Simulation summary

Compound & Symmetry & Case & Method & Result \\
\hline
PbSc2RuO6 & R3 & +2% biaxial strain in the (0001) plane, other dimensions held & r²SCAN+rVV10 & largest spin moment on one atom 1.294 μB; energy relative to the unstrained cell 11.56 meV/atom; mean in-plane stress, positive in tension 7.150 GPa \\
dihafnium selenide & P63/mmc & - & r²SCAN & volume 20.9 Å³ per atom \\